Relaxed structures from a DFT study of the reaction SnH3* → SnH2* + H* (decomposition of an adsorbed fragment; the group's H moves to a surface Si atom that is three or more bonds from its site, and its Sn atom bonds to a surface Si atom that is two bonds from its site) at the two atoms of one dimer (Si-SnH3 and Si-H) on otherwise clean Si(001)-2×1

They can include metastable forms and reference structures, such as a clean host or a free molecule. Learned potentials proposed many of the starting structures, and made any amorphous part.

A slab (H36Si112Sn), relaxed in r2SCAN+rVV10 with the first 64 atoms held:
149
Lattice="15.3748 0 0 0 15.3748 0 0 0 25" pbc="T T F"
H 1.922 0.789 6
H 5.766 0.789 6
H 9.609 0.789 6
H 13.453 0.789 6
H 1.922 3.055 6
H 5.766 3.055 6
H 9.609 3.055 6
H 13.453 3.055 6
H 1.922 4.633 6
H 5.766 4.633 6
H 9.609 4.633 6
H 13.453 4.633 6
H 1.922 6.899 6
H 5.766 6.899 6
H 9.609 6.899 6
H 13.453 6.899 6
H 1.922 8.476 6
H 5.766 8.476 6
H 9.609 8.476 6
H 13.453 8.476 6
H 1.922 10.742 6
H 5.766 10.742 6
H 9.609 10.742 6
H 13.453 10.742 6
H 1.922 12.32 6
H 5.766 12.32 6
H 9.609 12.32 6
H 13.453 12.32 6
H 1.922 14.586 6
H 5.766 14.586 6
H 9.609 14.586 6
H 13.453 14.586 6
Si 1.922 1.922 6.968
Si 5.766 1.922 6.968
Si 9.609 1.922 6.968
Si 13.453 1.922 6.968
Si 1.922 5.766 6.968
Si 5.766 5.766 6.968
Si 9.609 5.766 6.968
Si 13.453 5.766 6.968
Si 1.922 9.609 6.968
Si 5.766 9.609 6.968
Si 9.609 9.609 6.968
Si 13.453 9.609 6.968
Si 1.922 13.453 6.968
Si 5.766 13.453 6.968
Si 9.609 13.453 6.968
Si 13.453 13.453 6.968
Si 0 1.922 8.327
Si 3.844 1.922 8.327
Si 7.687 1.922 8.327
Si 11.531 1.922 8.327
Si 0 5.766 8.327
Si 3.844 5.766 8.327
Si 7.687 5.766 8.327
Si 11.531 5.766 8.327
Si 0 9.609 8.327
Si 3.844 9.609 8.327
Si 7.687 9.609 8.327
Si 11.531 9.609 8.327
Si 0 13.453 8.327
Si 3.844 13.453 8.327
Si 7.687 13.453 8.327
Si 11.531 13.453 8.327
Si 15.308 0.001 9.682
Si 3.904 3.845 9.686
Si 7.669 3.845 9.693
Si 15.345 3.845 9.691
Si 11.57 3.851 9.702
Si 3.86 7.682 9.679
Si 7.635 7.686 9.678
Si 11.572 7.675 9.668
Si 15.321 7.685 9.679
Si 3.901 11.538 9.672
Si 7.666 11.535 9.676
Si 11.604 11.541 9.669
Si 15.362 11.533 9.684
Si 3.866 15.373 9.694
Si 7.629 15.371 9.695
Si 11.531 15.369 9.699
Si 1.889 0.003 10.94
Si 1.945 3.845 10.94
Si 1.896 7.689 10.942
Si 9.609 7.658 10.906
Si 1.955 11.534 10.941
Si 9.646 11.557 10.906
Si 9.615 3.863 10.99
Si 9.569 15.352 10.989
Si 13.42 0.004 11.14
Si 5.739 7.676 11.123
Si 13.44 7.677 11.134
Si 13.483 11.533 11.133
Si 5.78 11.551 11.121
Si 5.793 3.843 11.15
Si 13.465 3.85 11.155
Si 5.746 15.367 11.162
Si 9.701 9.608 12.131
Si 1.914 1.924 12.268
Si 9.593 1.919 12.295
Si 1.913 5.766 12.268
Si 9.6 5.799 12.32
Si 1.942 9.612 12.269
Si 9.551 13.414 12.319
Si 1.916 13.456 12.268
Si 5.756 9.614 12.482
Si 13.483 9.605 12.525
Si 13.455 13.454 12.542
Si 5.761 1.922 12.564
Si 13.441 1.921 12.559
Si 5.756 5.771 12.559
Si 13.431 5.771 12.571
Si 5.773 13.443 12.581
Si 7.871 9.616 13.516
Si 11.435 9.603 13.714
Si 0.099 1.817 13.806
Si 7.782 1.817 13.833
Si 3.727 2.029 13.805
Si 11.414 2.025 13.825
Si 3.727 5.655 13.802
Si 11.391 5.733 13.83
Si 0.098 5.876 13.805
Si 0.122 9.501 13.795
Si 3.764 9.718 13.803
Si 3.731 13.345 13.803
Si 11.419 13.397 13.786
Si 0.102 13.56 13.806
Si 7.758 5.861 13.865
Si 7.782 13.456 13.896
Si 0.983 3.847 14.54
Si 2.866 7.693 14.535
Si 0.995 11.531 14.535
Si 2.843 15.373 14.538
Si 10.493 0.014 14.56
Si 8.691 3.837 14.581
Si 10.818 7.719 14.974
Si 8.416 7.864 14.993
Si 8.359 11.391 14.979
Si 10.762 11.47 14.978
Si 10.909 3.868 15.233
Si 0.62 0.001 15.264
Si 3.208 3.843 15.267
Si 0.642 7.691 15.259
Si 3.22 11.53 15.262
Si 8.286 15.352 15.257
H 11.348 7.789 16.368
H 11.324 11.451 16.361
Sn 7.597 9.62 16.807
H 5.883 9.589 16.958
H 8.292 9.614 18.38
